First-principles data

crystal & symmetry & case & functional & remark & result \\
\hline
Ag2N2C2SO & Pm & - & PBEsol+D3 & - & orientationally averaged effective hole mass (harmonic average) 0.789 mₑ \\
SiSn & I-4 & -1.6% biaxial strain in the (001) plane & GGA-PBEsol & doubtful: the gap is so narrow that the bands may be inverted & orientationally averaged effective hole mass (harmonic average) 0.107 mₑ \\
Mg3WN4 & C2/m & +1% biaxial strain in the (001) plane & mBJ & - & orientationally averaged effective hole mass (harmonic average) 0.980 mₑ \\
NaAl2S3I & Cm & - & DFT-LDA & doubtful & orientationally averaged effective hole mass (harmonic average) 0.692 mₑ \\
Sr2PbB3P3O15 & C2 & - & r²SCAN & doubtful & orientationally averaged effective hole mass (harmonic average) 1.675 mₑ \\
CsB3S5 & P1 & -3% uniaxial strain along [100] & GGA-PBEsol & doubtful & orientationally averaged effective hole mass (harmonic average) 1.852 mₑ \\
Na2AuCoO4 & Pm & +2% biaxial strain in the (100) plane & GGA-PBEsol & doubtful & orientationally averaged effective hole mass (harmonic average) 4.504 mₑ \\
PbCd4Se5 & Imm2 & -1.5% uniaxial strain along [001] & GGA-PBEsol & - & orientationally averaged effective hole mass (harmonic average) 2.705 mₑ; E_strained − E_unstrained 0.378 meV per atom; uniaxial stress (tension positive) -0.230 GPa \\
Ag2GeSiTe4 & Aem2 & - & r²SCAN & - & orientationally averaged effective hole mass (harmonic average) 0.533 mₑ; configurational energy (Fmm2 ordering taken as zero) 39.84 meV per atom \\
MgPb3Se2Te2 & R3m & -3% biaxial strain in the (10-10) plane & GGA-PBEsol & - & orientationally averaged effective hole mass (harmonic average) 0.122 mₑ; E_strained − E_unstrained 13.29 meV per atom; avg. in-plane stress (+ = tension) -2.500 GPa \\
C18H18Cl2N2O2 & P-1 & -2% biaxial strain in the (010) plane & r2SCAN+D3(BJ) & - & orientationally averaged effective hole mass (harmonic average) 3.018 mₑ; E_strained − E_unstrained 0.519 meV per atom; avg. in-plane stress (+ = tension) -0.446 GPa \\
LiSeAsS & Cm & +0.5% biaxial strain in the (100) plane & GGA-PBEsol & - & orientationally averaged effective hole mass (harmonic average) 0.223 mₑ; median photon energy of the optical transitions 1.135 eV \\